Calculations on Ca3Y3AsP2S3 (space group Cm) with hybrid DFT (HSE06) yield a mean distance from As to its 6 nearest neighbours of 2.867 Å and a mean distance from P to its 6 nearest neighbours of 2.829 Å. With DFT (PBEsol), we obtain for ordered LaAs0.8Sb0.2 (space group C2/m) a mean distance from As to its 6 nearest neighbours of 3.069 Å. With DFT (r2SCAN), we obtain for La8Bi2AsP3Te2 (space group C2/m) a mean distance from As to its 6 nearest neighbours of 3.084 Å and a mean distance from P to its 6 nearest neighbours of 3.046 Å. Calculations on Ba8Rh2AsP (space group P-1) with DFT (PBEsol) yield a mean distance from As to its 6 nearest neighbours of 3.173 Å. With DFT (PBEsol), we obtain for Al10As5P3Sb2 (space group Pm) a mean distance from As to its 6 nearest neighbours of 2.603 Å and a mean distance from P to its 6 nearest neighbours of 2.551 Å. Calculations on MoCrAsP3 (space group Cm) with DFT (r2SCAN) yield a mean distance from As to its 6 nearest neighbours of 2.477 Å and a mean distance from P to its 6 nearest neighbours of 2.513 Å.